Computed values

According to r2SCAN, antiperovskite Ti3TlC (2 1 0) has a surface energy of 2.28 J/m2.

At the r2SCAN+rVV10 level, Ag2Al2Te3S (space group C2) shows a shear modulus of 17 GPa and a Young's modulus of 46 GPa.

At the r2SCAN+rVV10 level, Th5Ge4Se (0 1 0) (space group Immm, No. 71) shows a surface energy of 1.08 J/m2.

According to r2SCAN+rVV10, the (100) surface of Er3Cu3Sb4 (space group I-43d) (remark: may be polar) has a surface energy of 1.38 J/m2.

At the r2SCAN level, a dilute solid solution of osmium in Hf6Al2N (space group Fm-3m, No. 225) shows a heat of solution of Os of -0.57 eV, a heat of solution of Os at saturation of 0.96 eV and a change of volume by one atom of Os of -3.6 Å³.

According to r2SCAN, Ta14Al28C35O (space group R3, No. 146) (no spin) has a formation energy of -0.34 eV/atom.

At the HSE06 level, La2CuInS5 (space group Pnma, No. 62) shows a calculated band gap of 1.84 eV.

According to the study of doping limits (r2SCAN, against HSE06's band edges), BaCa2In6O12 (space group P-6, No. 174) has a n-type doping limit below the conduction-band bottom of 1.34 eV and a p-type doping limit above the valence-band top of 1.27 eV.